Calculated properties

r2SCAN gives ScFe4P12 (Im-3, #204) a net spin moment of 0.0 μB/atom.
r2SCAN+rVV10 predicts that TlUS3 (Pnma) has a net spin moment of 0.0 μB/atom.
r2SCAN predicts that MgNi4Si (Cmmm, #65) has a net spin moment of 0.0 μB/atom.
r2SCAN gives MnOs (Pmma, #51) a net spin moment of 0.0 μB/atom.